Q: What does DFT (PBE) give for CaMnSe3 in I4/m (+0.75% biaxial strain in the (110) plane) (remark: not the ground state; doubtful: the cell's symmetry or starting geometry may have kept it from a lower structure)?
A: The total magnetic moment per atom is 0.01 μB per atom.

Q: What does DFT (PBEsol) give for Sr2N in R-3m (+0.5% uniaxial strain along [0001])?
A: The volume is 28.8 Å3/atom.

As measured, BN (zinc blende, F-43m) has a bulk modulus of 400 GPa (300 K, adiabatic, derived from elastic constants).
Task: estimate the DFT-LDA result for boron nitride in P6̄m2.
Answer: bulk modulus B0 155 GPa

Task: estimate the PBE+D3(BJ) result for gamma-indium(III) sulfide (-1% equibiaxial strain in (0001)).
Answer: lowest Γ-point phonon frequency excluding acoustic modes (imaginary reported as negative) -83.18 1/cm

Q: What does HSE06 hybrid DFT give for PbSbAsO₆ in P312 (+2.4% equibiaxial strain in (0001), other strain components zero)?
A: The calculated band gap Eg is 2.84 eV.

Task: estimate the MACE-MPA-0 (machine-learned potential) result for CdZnTe2 in P-4m2 (-1.5% uniaxial strain along [100]).
Answer: volume 33.0 Å3/atom

Task: estimate the DFT-LDA result for Be₃CdS₃Se in P3m1 (remark: doubtful: it includes the strain energy of another functional's geometry).
Answer: enthalpy of formation -0.90 eV/atom

Task: estimate the MACE-MPA-0 (machine-learned potential) result for PbZnZr₄C₂ in P6̄m2.
Answer: bulk modulus B0 109 GPa

Task: estimate the AM05 result for Cu₂Ir in I4/mmm (-0.5% equibiaxial strain in (110)).
Answer: calculated band gap Eg 0.00 eV

Task: estimate the SevenNet-l3i5 (machine-learned potential) result for PbPd₅Si in R3m (remark: without LO-TO splitting).
Answer: highest-frequency Γ mode without LO–TO splitting 317 1/cm

Q: What does DFT (PBE) give for In3AsSb2 in Cc (P1 order with 56% unlike pairs)?
A: The calculated density is 5.380 g/cm3, the average distance from each atom to its closest neighbor is 2.750 Å, the unit cell dimension a is 7.939 Å, the unit-cell parameter b is 13.77 Å, the cell length c is 7.936 Å and the lattice parameter β (conventional cell) is 109.4 degrees.

Q: What does vdW-DF-cx give for Ti₃NbO₈ in P2/m (+1% equibiaxial strain in (010))?
A: The volume is 10.9 Å3/atom.

Task: estimate the DFT (PBEsol) result for Mn₂PBr in Cm (uniaxial [100] strain of +2%, laterally clamped).
Answer: total magnetic moment per atom 0.00 μB per atom

Measurements on Si0.5Ge0.5 (alloy, amorphous) find an optical gap of 1.43 eV (film, hydrogenated a-Si,Ge:H, about 50 at.% Ge, magnetron sputtered, Tauc plot).
Task: estimate the revPBE result for wurtzite SiGe.
Answer: calculated band gap Eg 0.51 eV

Q: What does r2SCAN+rVV10 give for beta-PdBi₂?
A: The bulk modulus B0 is 60 GPa.

Q: What does PBE+SOC give for a sheet of InGaSe2 (remark: doubtful)?
A: The electron affinity (EA) is 4.12 eV.

Task: estimate the GW (G0W0@PBE) result for GeTiO₄ in P4̄m2 (keeping the GeSnO₄ lattice).
Answer: calculated band gap Eg 2.46 eV

Task: estimate the RPBE result for rubidium chloride in Pm3̄m (uniaxial strain ε = +1.2% along [110]).
Answer: energy difference ΔE with respect to the unstrained lattice 0.195 meV atom⁻¹ and tension-positive uniaxial stress 0.140 GPa

Q: What does RPBE give for Al4AsSb3 in Cm (+1.5% biaxial strain in the (010) plane)?
A: The hole conductivity effective mass (directional harmonic mean) is 0.184 m_0.

Q: What does r2SCAN meta-GGA give for HgCo₃C in Pm3̄m?
A: The total magnetic moment per atom is 0.99 μB per atom.

Task: estimate the DFT-LDA result for 2H-AgInO2 in P63/mmc (-1% biaxial strain in the (0001) plane).
Answer: lowest Γ-point phonon frequency excluding acoustic modes (imaginary reported as negative) 17.28 1/cm

Q: What does PET-MAD-S 1.6+D3(BJ) (machine-learned potential) give for Ca₄CCl₄ in I4/mmm?
A: The volume is 21.2 Å3/atom.

As measured, Bi2Te3 (R-3m) has a hole mass of 0.21 m_e (300 K).
Q: What does RPBE give for bismuth telluride in Pnma?
A: The hole conductivity effective mass (directional harmonic mean) is 0.282 m_0.

Task: estimate the DFT (PBEsol) result for Ni₃Pt₂Fe₅ in P4/mmm.
Answer: calculated band gap Eg 0.00 eV